orthorhombic copper tin sulfide Cu2SnS3(010) [Fdd2, #43], 17.1 Å thick layer / PBEsol+D3(BJ) (remark: doubtful: the gap is so narrow that the bands may be crossed or inverted) / calculated smallest direct gap 0.028 eV
AuSbS2 [P-1], (001) surface, 11.9 Å film / HSE / calculated smallest direct gap 2.179 eV
HfTe2 [R-3m], sheet, 2 layers / HSE12 (remark: doubtful) / calculated smallest direct gap 1.327 eV
rhombohedral potassium thallium oxide KTlO2(11-20) [R-3m, #166], 3.4 Å thick layer / mBEEF / calculated smallest direct gap 2.228 eV
monoclinic cesium tin mercury telluride Cs2SnHg2Te4 [C2/m, #12] / HSE / calculated smallest direct gap 1.309 eV
tetragonal Al2CO [I-42d, #122] / rVV10 / calculated smallest direct gap 2.396 eV
orthorhombic Hg3SSe2(100) [Cmc2_1, #36], 19.2 Å thick layer / HSE / calculated smallest direct gap 0.785 eV
orthorhombic strontium cadmium antimonide Sr2CdSb2(100) [Cmc2_1, #36], 4.7 Å thick layer / GGA-PBEsol / calculated smallest direct gap 0.635 eV
trigonal rubidium lithium iridium hydride Rb2LiIrH6 [P-3m1, #164] / HSEsol+SOC / calculated smallest direct gap 4.349 eV
Hg3S2Se [Cmc21], (010) surface, 7.3 Å film / HSE / calculated smallest direct gap 1.510 eV
tetragonal zinc indium tin antimonide ZnIn2SnSb4(100) [I-42m, #121], 9.6 Å thick layer / LDA / calculated smallest direct gap 0.362 eV
NaICl2 [P63/mmc], (10-10) surface, 11.4 Å film / HSE / calculated smallest direct gap 2.590 eV
monoclinic Bi2Sb2Se3Te3 [P2/m, #10], two-dimensional crystal, layer count 1 / HSE06+D3 / calculated smallest direct gap 1.150 eV
orthorhombic Li-Sr-Bi compound LiSrBi [Pnma, #62] / HSE / calculated smallest direct gap 1.073 eV
alpha-PbO2-type MgF2 / sX-LDA / calculated smallest direct gap 9.558 eV; vs observed: MgF2 (P42/mnm): optical gap = 11.8 eV (single crystal)
orthorhombic Cd3S2Te(010) [Imm2, #44], 6.4 Å thick layer / HSE / calculated smallest direct gap 1.936 eV
tetragonal barium strontium telluride BaSrTe2(110) [P4/mmm, #123], 6.8 Å thick layer / LDA / calculated smallest direct gap 1.814 eV
Cd5S2Se3 [C2] / HSE / calculated smallest direct gap 1.676 eV
monoclinic AlIn3N3P [Cm, #8] / HSE / calculated smallest direct gap 1.068 eV
trigonal Rb2Sb2Al2O7(10-10) [P-3m1, #164], 14.8 Å thick layer / GGA-PBEsol (remark: doubtful: the gap is so narrow that the bands may be crossed or inverted) / calculated smallest direct gap 0.150 eV
monoclinic AgIBr2(100) [C2/m, #12], 3.7 Å thick layer / sX-LDA / calculated smallest direct gap 1.715 eV
cubic strontium tin fluoride SrSnF6(001) [Fm-3m, #225], 13.1 Å thick layer / SCAN+rVV10 / calculated smallest direct gap 5.960 eV
hexagonal ruthenium oxide RuO3(11-20) [P6_322, #182], 7.1 Å thick layer / HSE12 (remark: doubtful) / calculated smallest direct gap 0.430 eV
monoclinic Ca2Ge3O8(110) [C2/m, #12], 15.4 Å thick layer / HSE / calculated smallest direct gap 4.896 eV